DFT results

crystal & space group & theory & remark & mixing energy relative to Mo3Pt and Ta3Pt in the Pm-3n structure [meV/atom] \\
\hline
rhombohedral Pt2Mo3Ta3 & R32 & r²SCAN & doubtful & -58.73 \\